Simulation summary

* Rh3BSn [P4/mbm]: HSE density of electronic states g(E) within roughly 0.2 eV on either side of the Fermi level 0.180 states/eV per atom
* monoclinic Fe2Pd8Sb [C2/m], (100) surface plane, 20.0 Å film: r²SCAN density of electronic states g(E) within roughly 0.2 eV on either side of the Fermi level 0.561 states/eV per atom, near-E_F spin polarization -42.55 %, maximum spin magnetic moment on a single atom 3.584 μB
* monoclinic SrZnSn2 [P2_1/m], (010) surface plane, 6.8 Å film: r2SCAN+SOC density of electronic states g(E) within roughly 0.2 eV on either side of the Fermi level 0.553 states/eV per atom
* MgTaRh2 [P4/mmm], (110) surface, 8.6 Å film: PBEsol+SOC density of electronic states g(E) within roughly 0.2 eV on either side of the Fermi level 0.597 states/eV per atom